DFT results

Formula, Symmetry, System, Theory, Result, measured
beta-tridymite SiO2, P63/mmc, -, DFT (PBEsol), a 5.246 Å; length of lattice vector c 8.562 Å; mass density 1.955 g/cm³; mean NN distance 1.606 Å, "a = 5.04 Å (high tridymite, possibly determined outside stability range 870-1470 C), density = 2.2 g/cm³ (high tridymite, given as specific gravity)"
trigonal Cd₆S₂Se₃Te, "P31m, No. 157", -1.2% uniaxial strain parallel to [0001], DFT (PBEsol), a 7.461 Å; length of lattice vector c 6.919 Å; mass density 5.491 g/cm³; mean NN distance 2.586 Å; shortest Se nearest-neighbour distance 2.632 Å; longest Se–X distance (X = first-shell neighbor) 2.637 Å, -
rhombohedral TiTa₃NbC₅, "R3m, No. 160", -, DFT (PBEsol), a 3.126 Å; length of lattice vector c 38.23 Å; mass density 11.46 g/cm³; mean NN distance 2.202 Å; shortest Nb nearest-neighbour distance 2.223 Å; longest Nb–X distance (X = first-shell neighbor) 2.229 Å, -
Ba2TiPbO6, P4/mmm, at 16 GPa, DFT (PBEsol), a 4.026 Å; length of lattice vector c 8.005 Å; mass density 8.008 g/cm³; mean NN distance 2.124 Å; shortest Pb nearest-neighbour distance 2.013 Å; longest Pb–X distance (X = first-shell neighbor) 2.130 Å, -
rhombohedral GeSb₂S₂Te₂, "R3m, No. 160", under an applied pressure of 4 GPa, rev-vdW-DF2, a 3.986 Å; length of lattice vector c 37.05 Å; mass density 6.209 g/cm³; mean NN distance 2.773 Å; shortest S nearest-neighbour distance 2.560 Å; longest S–X distance (X = first-shell neighbor) 2.671 Å, -
hexagonal PdNi₂, "P6₃/mmc, No. 194", -, DFT (PBEsol), a 4.129 Å; length of lattice vector c 4.937 Å; mass density 10.20 g/cm³; mean NN distance 2.412 Å, -
CoPt3Ni2, C2/m, -, DFT (PBEsol), a 8.551 Å; b 2.674 Å; length of lattice vector c 7.478 Å; mass density 16.18 g/cm³; mean NN distance 2.598 Å; cell angle beta (conventional cell) 113.9 deg, -
Cd3Zn2O5, R-3m, -1% uniaxial strain along [0001], DFT (PBE), a 3.247 Å; length of lattice vector c 39.72 Å; mass density 7.527 g/cm³; mean NN distance 2.264 Å; shortest Cd nearest-neighbour distance 2.350 Å; longest Cd–X distance (X = first-shell neighbor) 2.366 Å, -